Computed values

Sn3ZnO4 (#25)
functional: PBE+D3(BJ)
min. optical phonon freq. at Γ (imag. as negative): 59.11 cm^-1
orientationally averaged electronic relative permittivity εr,∞: 7.304
directionally averaged long-wavelength refractive index: 2.703